Crystal & System & Theory & Result \\
\hline
second transition state in the aqueous cleavage of the Si-Si bond of SiF3-Si(SiH3)2GeH3 (a cluster model of SiGe) by water & 3 further explicit waters, in pure water, associative path; at this point: Si-Si breaks and 2 H transfers & ωB97M-V/SMD//B3LYP-D4 & Wiberg index of the scissile Si–Si bond to the leaving group 0.16; q$_{IAO}$(central Si) 2.07 e; intrinsic atomic orbital (IAO) charge of the departing silicon -0.48 e \\
second intermediate in the aqueous cleavage of the Si-Si bond of SiH3-SiH3 (a cluster model of silicon) by HF2⁻ & 4 further explicit waters, etchant at 1 mol/L, associative path; at this point: with the bond broken and a new group on the center & ωB97M-V/SMD//B3LYP-D4 & Wiberg index of the scissile Si–Si bond to the leaving group 0.06; q$_{IAO}$(central Si) 1.03 e; intrinsic atomic orbital (IAO) charge of the departing silicon -0.22 e; bond order (Wiberg) of the new Si–F linkage 0.56 \\